Simulation summary

Q: What does r2SCAN give for an O atom (bonded to 1 In, 1 Ga and 1 Zn; 3.81 Å from the defect) at an O vacancy holding two H (charge +2; as one H on metal and a hydroxyl; the missing O was bonded to 2 In, 1 Ga and 1 Zn; nearest metals Ga at 1.9 Å, Zn at 2.1 Å, In at 2.3 Å, In at 2.5 Å and Zn at 3.3 Å) in amorphous InGaZnO4 cooled from the melt at 3 K/ps (remark: such values missed their lab check; a learned potential made the glass)?
A: The ¹⁷O quadrupolar coupling constant C_Q is -3.19 MHz and the EFG tensor asymmetry is 0.85.